First-principles data

* MgCl2(10-14), reaction Mg(PMe3)* + PMe3(g) → Mg(PMe3)2* at a top Mg atom (originally bonded to 5 Cl), 1.56 nm² cell: r2SCAN+rVV10 (remark: not checked against measurements; a state may be metastable) reaction energy of the ligand's uptake -0.23 eV
* Pt in #225, free-standing [111] nanowire (d = 0.93 nm), 31 atoms per unit cell: RPBE on rescaled PBEsol geometries (remark: not checked against measurements) excess energy over the bulk crystal (0 K) 0.714 eV/atom, excess energy per nominal surface area (0 K) 1.71 J/m²
* amorphous-phase Ga2O3, Ga atom (bonded to 4 O; 3.43 Å from the defect) at interstitial H (charge +1; as a hydroxyl; nearest metals Ga at 2.5 Å, Ga at 2.6 Å, Ga at 2.9 Å, Ga at 3.0 Å and Ga at 3.3 Å): r²SCAN (remark: not checked against measurements; a learned potential made the glass; without the cell's charged background, about 0.2 eV higher per unit of positive charge; with the core hole its sign may differ) initial-state Ga 1s binding-energy shift (relative to its element's mean in the defect-free film) 0.08 eV, initial-state Ga 1s binding-energy shift (relative to the same atom without the defect) 0.04 eV
* fluorinated monoclinic HfO2(-111), with 18.3 F per nm², Si atom (bonded to N and 3 C) of intact adsorbed SiMe3(NMe2), coverage 0.76 per nm²: PBEsol ΔSCF on r2SCAN+rVV10 geometries (remark: its lab check passed, but had no case like this; the surface is metastable, as it has a lower form; a bond of the surface opens) core-level Si 2p3/2 binding energy (from the vacuum level of the adsorbate-free surface, calibrated to one measured line) 107.99 eV